- HCOOH* → COOH* + H* on Ru(0001) with 1.9 chd per nm², 1.59 nm² cell, chd: 1,3-cyclohexadiene: optB88-vdW//rev-vdW-DF2 (remark: the same calculation in rev-vdW-DF2 missed its lab check on clean surfaces' barriers) activation barrier relative to the adsorbed reactant 0.37 eV, reverse barrier height, E_b,rev, from products at infinite separation on the surface 0.93 eV
- Si2Cl6* → 2 SiCl3* on Si-terminated CoSi2(111) with 1.8 PF3/nm² preadsorbed, 1.12 nm² surface supercell: r2SCAN+rVV10//rev-vdW-DF2 (remark: the same calculation in rev-vdW-DF2 missed its lab check on clean surfaces' barriers; a lower path, on which other bonds change too, may exist; only an estimate, as no saddle converged) activation barrier relative to the adsorbed reactant 2.34 eV, apparent activation energy relative to the gas-phase reactant 1.70 eV
- the reaction RhCp(CO)2* → RhCp(CO)* + CO* on Rh(211) precovered with 7.9 O per nm², 1.78 nm² cell: rev-vdW-DF2 (remark: this method missed its lab check on clean surfaces' barriers; the layer rearranges into a higher form than its reference, and a lower one may exist; an adsorbate's ring lies on the surface, and has nearly left its metal; the barrier may be too high, as the path starts above the reactants' lowest state) activation barrier relative to the adsorbed reactant 0.52 eV
- loss of one H atom from adsorbed CH3CH2OH to the Ir(111) surface, leaving CH3CH2O* and H*, at a CO precoverage of 7.8 per nm², 1.03 nm² surface supercell: RPBE//rev-vdW-DF2 (remark: the layer rearranges into a higher form than its reference, and a lower one may exist; the reactant is unbound in this method, so this means little) activation barrier relative to the adsorbed reactant 0.94 eV